compound, space group, theory, remark, net magnetization [μ_B/atom]
Rh5Ge3, Pbam, DFT (r2SCAN), -, 0.00
PtLa2Ge2, C2/m, DFT (r2SCAN), -, 0.00
Ga3MnO6, P-1, r²SCAN+U, -, 0.00
LiCuP2N4, I-4, DFT (r2SCAN), -, 0.00
Pd2CuTe2, C2, r²SCAN+rVV10, -, 0.00
AlPO4, Imm2, DFT (r2SCAN), -, 0.00
AgSbTe3, P-1, r²SCAN+rVV10, -, 0.00
Rh5AlFeCu5O13, P3m1, r²SCAN+U, the magnetic order is undecided, 0.00
O2Al2F8, P-1, r²SCAN+rVV10, -, 0.00
Ge2SiP4, Pnnm, r²SCAN+rVV10, -, 0.00
GaY2P3, Imm2, r²SCAN+rVV10, -, 0.00
WNaSi2, C2/m, DFT (r2SCAN), -, 0.00